hybrid DFT (HSE06) predicts that SrCaTi2O6 (P4/mmm) (1 + 1 superlattice) has a calculated density of 4.569 g/cm^3, an average nearest-neighbor distance of 2.088 Å, an a of 3.872 Å, a cell parameter along the c axis of 7.741 Å, an avg. distance from Sr to its 12 NNs of 2.758 Å and an avg. distance from Ca to its 12 NNs of 2.718 Å.
r²SCAN+rVV10 gives SnPbO2 (Pbcm) (2 + 2 superlattice) a calculated density of 7.988 g/cm^3, an average nearest-neighbor distance of 2.155 Å, an a of 11.80 Å, a length of lattice vector b of 5.518 Å, a cell parameter along the c axis of 4.569 Å and an avg. distance from Pb to its 4 NNs of 2.337 Å.
hybrid DFT (HSE06) predicts that MgCdAt4 (I-4) (3 + 3 superlattice) has a calculated density of 5.561 g/cm^3, an average nearest-neighbor distance of 2.867 Å, an a of 6.891 Å, a cell parameter along the c axis of 36.86 Å, an avg. distance from Mg to its 4 NNs of 2.844 Å and an avg. distance from Cd to its 4 NNs of 2.905 Å.
DFT (PBEsol) gives Mn3Ni (P-6m2) a calculated density of 9.017 g/cm^3, an average nearest-neighbor distance of 2.425 Å, an a of 2.445 Å, a cell parameter along the c axis of 7.950 Å and an avg. distance from Ni to its 12 NNs of 2.451 Å.
DFT (r2SCAN) gives Sr3Ca3Zn2 (Pmma) (2 + 2 superlattice) a calculated density of 2.834 g/cm^3, an average nearest-neighbor distance of 3.348 Å, an a of 5.468 Å, a length of lattice vector b of 10.08 Å, a cell parameter along the c axis of 10.92 Å and an avg. distance from Sr to its 12 NNs of 3.904 Å.
DFT (r2SCAN) predicts that Zr4Mn3Rh (P4/mmm) has a calculated density of 7.155 g/cm^3, an average nearest-neighbor distance of 2.869 Å, an a of 3.286 Å, a cell parameter along the c axis of 13.60 Å and an avg. distance from Zr to its 14 NNs of 3.070 Å.
DFT (r2SCAN) gives TaNbAu6Zn4 (P4/mmm) (2 + 2 superlattice) a calculated density of 14.61 g/cm^3, an average nearest-neighbor distance of 2.775 Å, an a of 2.961 Å, a cell parameter along the c axis of 44.52 Å, an avg. distance from Nb to its 12 NNs of 2.912 Å and an avg. distance from Ta to its 12 NNs of 2.905 Å.
DFT (r2SCAN) gives Ta2Nb5V5 (P2/m) (1 + 1 superlattice) a calculated density of 9.253 g/cm^3, an average nearest-neighbor distance of 2.705 Å, an a of 5.595 Å, a length of lattice vector b of 4.397 Å, a cell parameter along the c axis of 7.886 Å and an interaxial angle β in the conventional cell of 90.67 degrees.
DFT (r2SCAN) gives C15 HfCr2 a calculated density of 10.69 g/cm^3, an average nearest-neighbor distance of 2.638 Å, an a of 7.054 Å and an avg. distance from Hf to its 16 NNs of 2.957 Å. In the lab, HfCr2 (Fd-3m) shows a = 7.15 Å (MgCu2 type, marked 1200 in table). In the lab, HfCr2 (C14, P63/mmc) shows a density of 10.2 g/cm³.
r²SCAN+rVV10 predicts that Pb2Sn2TeSSe2 (Cm) (1 + 1 superlattice) has a calculated density of 7.007 g/cm^3, an average nearest-neighbor distance of 2.763 Å, an a of 14.90 Å, a length of lattice vector b of 4.288 Å, a cell parameter along the c axis of 8.891 Å and an interaxial angle β in the conventional cell of 126.0 degrees.
DFT (PBEsol) predicts that BaSrMg4Cu2In2 (P4mm) (1 + 1 superlattice) has a calculated density of 4.464 g/cm^3, an average nearest-neighbor distance of 2.851 Å, an a of 4.528 Å, a cell parameter along the c axis of 12.32 Å, an avg. distance from Ba to its 16 NNs of 3.671 Å and an avg. distance from Sr to its 16 NNs of 3.618 Å.
DFT (PBEsol) predicts that MgIrRuCoC (Pmm2) (2 + 2 superlattice) has a calculated density of 10.62 g/cm^3, an average nearest-neighbor distance of 2.101 Å, an a of 3.752 Å, a length of lattice vector b of 4.023 Å, a cell parameter along the c axis of 8.047 Å and an avg. distance from Ru to its 2 NNs of 2.003 Å.